{"compound": "Al1 Ga1 In1 O6 Sc1", "space_group": "Cm", "method": "MACE-MPA-0 (machine-learned potential)", "Debye temperature from elastic constants [K]": 468.8}
{"compound": "PtAu intermetallic", "space_group": "P4/mmm", "method": "GGA-PBEsol", "Debye temperature from elastic constants [K]": 193.6}